Computed values

FeTi2Si2 (space group C2/m)
functional: TM
remark: doubtful: the average over energy may be far from the value at the Fermi level itself, and can even change the other way
density of states within about 0.4 eV of the Fermi level: 0.642 states/eV per atom

BaAu2AgGa (space group I-4m2), (100) surface, 4.4 Å film
functional: HSE06
remark: doubtful: it includes the strain energy of another functional's geometry
surface energy: 0.6 J/m²

SnPt15Al8 (space group Cm)
functional: OFR2
density of states within about 0.4 eV of the Fermi level: 0.304 states/eV per atom

AgCu7 (space group Fmmm), Zn substituting for Ag, 1 in 4
functional: r²SCAN+SOC
remark: doubtful: it includes the strain energy of another functional's geometry
substitution energy: -0.8 eV